DFT results

formula; symmetry; system; theory; atomic volume [Å³/atom]
ordered AlAs₀.₅Sb₀.₅; P3m1; (0001)-plane biaxial strain: -2%; GGA-PBEsol; 25.2